DFT results

When an O atom (bonded to 3 In; 3.76 Å from the defect) at interstitial H (charge -1; as H on metal; nearest metals Zn at 1.7 Å, Ga at 1.7 Å, Zn at 2.3 Å, Zn at 2.7 Å and Ga at 3.1 Å) in amorphous oxide with a metal composition of In:Ga:Zn = 4:1:1 is calculated with HSE06 on r2SCAN geometries (remark: such values missed their lab check; a learned potential made the glass; usually not the lowest form at this charge), the oxygen-17 quadrupolar coupling C_Q is 4.31 MHz.